Computed values

compound & space group & case & method & remark & result \\
\hline
K$_{2}$IrF$_{6}$ (potassium hexafluoroiridate(IV)) & P$\bar{3}$m1, #164 & neutral F vacancy, 27-atom supercell, elemental reference states & r²SCAN+D3(BJ) & doubtful: it includes the strain energy of another functional's geometry & energy of formation 4.21 eV \\
Ba$_{2}$Sr$_{2}$Ca$_{3}$ & R$\bar{3}$m, #166 & substitutional La on the Ca site (next to 3 Ba, 1 Ca and 4 Sr), 1 out of 12 & OFR2 & - & average DOS within approximately ±0.4 eV of the Fermi level 1.485 states/eV per atom \\
V (vanadium) & - & film, in (0001) orientation,, ≈11 Å thick, V → Mn substitution at the outermost V sites & hybrid DFT (HSE06) & - & average DOS within approximately ±0.2 eV of the Fermi level 0.878 states/eV per atom \\
MgSnN$_{2}$ (magnesium tin nitride) & I$\bar{4}$2d, #122 & - & MACE-MPA-0+D3(BJ) (machine-learned potential) & - & polycrystalline shear modulus in the Voigt-Reuss-Hill approximation 53.72 GPa; Young's modulus (Voigt–Reuss–Hill average) 143.2 GPa; elastic stiffness constant C$_{11}$ 173.7 GPa; elastic stiffness constant C$_{12}$ 121.2 GPa; elastic stiffness constant C$_{13}$ 127.0 GPa; elastic stiffness constant C$_{33}$ 193.3 GPa \\
InGaAl4SbAs5 & Cm & - & GAM & - & atomic volume 26.3 Å3/atom \\
Bi2Sb2S3Te3 & - & neutral Bi vacancy in a sheet, 20-atom cell & hybrid DFT (HSE06) & doubtful & E$_{vac}$ − E$_{F}$ 5.50 eV \\
ThSi2-type yttrium disilicide(110) slab & - & thickness t = 13.8 Å & hybrid DFT (HSE06) & - & average DOS within approximately ±0.2 eV of the Fermi level 0.377 states/eV per atom \\
Sb2OSSe & No. 12 & two-dimensional crystal, number of layers: 1 & HSE06+D3 & - & electron affinity (EA) 3.15 eV \\
HfWSi(100) slab & Pnma, #62 & thickness t = 10.3 Å & DFT (r2SCAN) & - & average DOS within approximately ±0.2 eV of the Fermi level 0.551 states/eV per atom \\
La2ZrRh4Sb3 & P-4m2 & neutral Sb vacancy (4-fold site), 30-atom cell, from the pure elements & r²SCAN+SOC & doubtful: it includes the strain energy of another functional's geometry & energy of formation 4.17 eV \\
CrIr(100) slab & Pmma, #51 & thickness t = 10.4 Å & rMS-RPBEl & - & average DOS within approximately ±0.2 eV of the Fermi level 1.013 states/eV per atom \\
α-SnO & P4/nmm & - & rVV10 & - & average DOS within approximately ±0.4 eV of the Fermi level 0.027 states/eV per atom \\